Computed values

formula & theory & remark & φ$_{Bn}$ [eV] & φ$_{Bp}$ [eV] \\
\hline
Ga$_{2}$Se$_{3}$(010) contacted by WC(10-11) & r2SCAN+rVV10 with HSE06 band edges & this method failed a lab check: a barrier's change between two metals on one substrate & 0.753 & 1.30 \\